C10H6CoN6NaO8 (P-1) by r²SCAN+rVV10 shifted to the HSE06 gap => n(0) 1.87, electronic dielectric constant 3.49, refractive index at 589 nm 1.94, birefringence Δn at long wavelengths 0.350, birefringence at a wavelength of 589 nm 0.364, Abbe number 16